With r2SCAN with HSE06 band edges, we obtain for F incorporated on the S sublattice (F_{S}) in Cd₃BeS₄ (#215) a transition level above valence band (+1/-1) of 1.75 eV and a transition level below conduction band (+1/-1) of 1.01 eV.
Calculations on the (101̄4) surface of rhombohedral La₂NiMnO₆ (terminated by 2 O, with La₂NiMnO₂ beneath) with r2SCAN+U yield a moment within spheres of topmost atoms (Mn) of 2.61 μB and a moment within spheres of topmost atoms (Ni) of 1.62 μB.
Calculations on interstitial S in Bi4Se3S3 (Pmc21) (in the growth that favours it most) with r2SCAN+rVV10 with HSE06 band edges (remark: further charges may be stable) yield a formation energy with Fermi level in mid gap of 1.06 eV.
With r2SCAN with HSE06 band edges, we obtain for Al incorporated on the Sn sublattice (Al_{Sn}) in KTP-type KSnO(PO₄) (Wyck. 4a, frac. coords. 0.25 0.75 0.8) a zero phonon line (electron capture at charge 0) of 3.64 eV, a relaxation energy (electron capture at charge 0) of 0.88 eV, a mean phonon energy (electron capture at charge 0) of 75 meV, a lower bound on the Huang Rhys factor (electron capture at charge 0) of 11.8, a classical barrier to nonradiative capture (electron capture at charge 0) of 2.14 eV and an emission peak if radiative (electron capture at charge 0) of 2.75 eV.
Calculations on the (001) surface of C54 TiSi₂ (TiSi₂-terminated, with TiSi₂ beneath) with DFT (r2SCAN) yield a work function of 3.60 eV. Experimentally, TiSi2 (Fddd) has a work function of 3.95 eV.
Calculations on the (001) surface of CrMnAl (#107) (Al-terminated, with Mn beneath) with DFT (r2SCAN) yield a work function of 4.04 eV.
With r2SCAN+rVV10, we obtain for the (110) surface of ZnInGaSe₄ (#82) (terminated by half a layer of InSe₂, with Se beneath) a filled surface states above valence top of 0.44 eV and a tensile surface stress averaged over directions of 0.6 N/m.
Calculations on a Te monovacancy (V_{Te}) in Zn₈TeSe₇ (#216) (in the growth regime where the defect forms most readily) with r2SCAN with HSE06 band edges (remark: further charges may be stable) yield a formation energy with Fermi level in mid gap of 1.81 eV.